First-principles data

bare Cu(111), H2O adsorbed on a full inhibitor layer of CF3COOH (bound by CF3COOH → C2O2F3* + ½ H2; 6.1 per nm²), 1.48 nm² cell | r2SCAN+rVV10 (remark: includes a rearrangement of the surface) | closest approach of the molecule's O to any surface Cu atom 2.10 Å | closest approach of the molecule's H to any surface O atom 1.69 Å | Bader net charge of the adsorbate 0.07 e